a-SiO₂ with a surface OH coverage of 4.1 per nm², RuO4 adsorbed on a full inhibitor layer of trimethoxy(propyl)silane (bound by Si(nPr)(OMe)3 + H* → SiC5H13O2* + CH4O; 2.8 per nm²), less one molecule per cell,, 1.45 nm² cell, gas at 10 Pa by transition-state theory on rev-vdW-DF2//r2SCAN+rVV10 (remark: not checked against measurements; one patch of a glass that a learned potential made; the slab has a lower form; with estimated vibrations) => log₁₀ of the equilibrium fractional surface coverage of the undissociated molecule at 250 °C, reactions excluded -7.0